Calculated properties

PBEsol predicts that AlNi4PdP (P4/mmm, tetragonal) has a bulk resistivity at room temperature of 12 μΩ-cm.
r2SCAN gives Pt2Rh (P-3m1) a bulk resistivity at room temperature of 11 μΩ-cm.